{"compound": "Gd₃Au₃Bi₄", "space_group": "No. 220", "system": "Sb atom occupying a Bi lattice site (Sb_Bi), 1 in 16", "method": "GGA-PBEsol", "length of lattice vector a [Å]": 10.05, "average distance from the impurity site to the 3 nearest atoms [Å]": 2.768, "relative variation of the volume per atom [%]": -0.392}
{"compound": "D024 TiPd₃", "system": "Au atom occupying a Ti lattice site (Au_Ti) (site 2 of 2), 1 in 12", "method": "r²SCAN", "length of lattice vector a [Å]": 5.526, "c-axis length [Å]": 8.976, "average distance from the impurity site to the 12 nearest atoms [Å]": 2.821, "relative variation of the volume per atom [%]": 0.539}
{"compound": "Sn₄Si₄C₅Ge₃", "space_group": "No. 1", "method": "GGA-PBEsol", "length of lattice vector a [Å]": 3.571, "unit-cell parameter b [Å]": 6.400, "c-axis length [Å]": 12.07}
{"compound": "MgZn₂O₃", "space_group": "No. 20", "method": "r²SCAN", "length of lattice vector a [Å]": 4.536, "unit-cell parameter b [Å]": 13.68, "c-axis length [Å]": 4.562}